1. Ca6Ag16N (space group Im-3m, #229), Hf-on-Ca substitution, 1 in 12: hybrid DFT (HSE06) energy of substitution 0.96 eV